Task: estimate the r2SCAN meta-GGA result for neutral antisite aluminum on the platinum sublattice (Al_Pt) in tetragonal PtNi3Al4 (I4/mmm) (32 atoms per supercell).
Answer: density of states within about 0.4 eV of the Fermi energy 0.371 states/eV per atom

Task: estimate the HSE06 hybrid DFT result for a neutral tin monovacancy (V_Sn) (9-fold site) in tetragonal SrPdSn3 (I4mm) (25 atoms per supercell).
Answer: density of states within about 0.4 eV of the Fermi energy 0.318 states/eV per atom

Q: What does r2SCAN+SOC give for Sc substituting for Nb in Nb3Te4 (P63/m) (16.7% Sc)?
A: The density of states within about 0.4 eV of the Fermi energy is 0.441 states/eV per atom.

Q: What does r2SCAN meta-GGA give for hexagonal Ta2RuFe3 (P6_3/mmc)?
A: The density of states within about 0.4 eV of the Fermi energy is 0.975 states/eV per atom, the spin polarization P close to the Fermi level is 4.12 % and the highest spin moment of any atom is 2.530 μ_B.

Task: estimate the rSCAN result for silicon replacing manganese (Si_Mn) in G-phase MnAl12 (1/4 substitution).
Answer: density of states within about 0.4 eV of the Fermi energy 0.375 states/eV per atom

Q: What does DFT (PBEsol) give for orthorhombic TaPt2 (Immm)?
A: The density of states within about 0.4 eV of the Fermi energy is 0.510 states/eV per atom.

Q: What does r2SCAN meta-GGA give for a neutral gallium monovacancy (V_Ga) (site 3 of 3) in tetragonal Y2AuZn3Ga4 (P-4m2) (30 atoms per supercell)?
A: The density of states within about 0.4 eV of the Fermi energy is 0.344 states/eV per atom.

Q: What does HISS give for iron replacing platinum (Fe_Pt) in rhombohedral Pt6Ga8Ge (R-3) (1/12 substitution)?
A: The density of states within about 0.4 eV of the Fermi energy is 0.184 states/eV per atom.

Task: estimate the DFT (PBEsol) result for a neutral lanthanum monovacancy (V_La) (7-fold site) in hexagonal La5Pb3Sb (P6_3/mcm) (36 atoms per supercell).
Answer: density of states within about 0.4 eV of the Fermi energy 0.907 states/eV per atom

Q: What does r2SCAN meta-GGA give for trigonal Ba6GaSb2 (P31m)?
A: The density of states within about 0.4 eV of the Fermi energy is 0.961 states/eV per atom.

Task: estimate the r2SCAN meta-GGA result for neutral antisite gold on the palladium sublattice (Au_Pd) in tetragonal PdAuIn4 (P4/mmm) (24 atoms per supercell).
Answer: density of states within about 0.4 eV of the Fermi energy 0.338 states/eV per atom

Q: What does r2SCAN meta-GGA give for palladium replacing copper (Pd_Cu) (site 1 of 3) in hexagonal AuCu6Sn5 (P-6m2) (1/18 substitution)?
A: The density of states within about 0.4 eV of the Fermi energy is 0.339 states/eV per atom.

Q: What does DFT-LDA give for germanium replacing arsenic (Ge_As) (next to 2 As and 8 V) in monoclinic V5As3 (C2/c) (1/12 substitution) (remark: doubtful: the average over energy may be far from the value at the Fermi level itself, and can even change the other way)?
A: The density of states within about 0.4 eV of the Fermi energy is 0.777 states/eV per atom.

Q: What does HSEsol give for chromium replacing vanadium (Cr_V) (site 4 of 4) in cubic V15Ru (Pm-3m) (1/30 substitution)?
A: The density of states within about 0.4 eV of the Fermi energy is 1.104 states/eV per atom.

Task: estimate the HSE06 hybrid DFT result for tetragonal Sc2Zr2BiAs (I4mm).
Answer: density of states within about 0.4 eV of the Fermi energy 0.715 states/eV per atom

Task: estimate the r2SCAN+SOC result for Ca4MgGa3 (P4/mmm).
Answer: density of states within about 0.4 eV of the Fermi energy 0.433 states/eV per atom